Computed values

Crystal, Space group, Case, Functional, Remark, Result
Sn2HfSiO8, #71, -, MACE-MPA-0+D3(BJ) (machine-learned potential), without LO-TO splitting, highest zone-center phonon frequency 829 cm⁻¹
RuWB4, #187, -, PET-MAD-S 1.6 (machine-learned potential), -, elastic constant C44 191.0 GPa; Poisson's ratio (Hill average) 0.199; longitudinal speed of sound in a polycrystal 7.339 km/s; transverse speed of sound in a polycrystal 4.497 km/s; elastic Debye temperature 706.6 K
AuZr2C(001) surface, #63, 9.3 Å slab, r2SCAN+SOC, -, density of states within about 0.2 eV of the Fermi level 0.705 states/eV per atom
AlFe2Ba3O9, #164, "Sr_Ba (site 2 of 2), 1 out of 9", r2SCAN+rVV10, -, density of states within about 0.4 eV of the Fermi level 0.214 states/eV per atom; spin polarisation near the Fermi level 23.59 %; net spin moment of the cell 21.07 μB; largest spin moment on one atom 3.665 μB